Simulation summary

MnP-type PtGe [Pnma], (100) surface, 8.7 Å film; PET-OMat-S (machine-learned potential); surface energy γ: 1.1 J/m²